First-principles data

ThSi2-type barium digermanide by r2SCAN+rVV10 => cohesive energy 4.06 eV per atom
copper(I) azide (CuN3) (I41/a) by LAK => volume 14 Å³/atom